C6FI2N3O6 (C2) (on the lattice of C6HI2N3O6) was studied in HISS+SOC, where its theoretical lowest direct band-gap energy E_dir equals 2.957 eV. Within HSE, Pb3In2O5Se (#123) (on the lattice of Ba3In2O5Se) is found to have a theoretical lowest direct band-gap energy E_dir of 0.949 eV. Within MS-B86bl, Ca6CTeCl6 (#123) (remark: doubtful: the gap is so narrow that the bands may be crossed or inverted) is found to have a theoretical lowest direct band-gap energy E_dir of 0.117 eV. Within LDA, CsNaO2 (#15) is found to have a theoretical lowest direct band-gap energy E_dir of 1.827 eV.